Q: What does HSE06 give for Cu$_2$Rb$_5$KBr$_4$ [C2/m]?
A: The theoretical minimum vertical band gap is 2.550 eV, the G$_H$ is 5.68 GPa, the Young's modulus (Voigt–Reuss–Hill average) is 14.39 GPa, the Poisson's ratio (Hill) is 0.266, the aggregate compressional wave velocity V$_P$ is 2.463 km/s and the transverse wave speed c$_T$ in a polycrystalline solid is 1.390 km/s.